Simulation summary

formula & case & functional & remark & adsorption energy before reaction (negative if bound) [eV] \\
\hline
mono-Br-terminated Si(100)-(2×1) (one Br bonded to each dimer atom) & etch step (*Si)2SiBr2 + Cl(g) → (*Si)SiBr2Cl + *Si• (Cl• breaking the Si-Si back bond; once the site has reacted with 1 Br2), 1.18 nm² cell & rev-vdW-DF2//r2SCAN+rVV10 & not checked against measurements; includes the strain of a crowded layer; one ligand starts as a bridge to another atom; without the halogen atom's spin-orbit coupling & -0.69 \\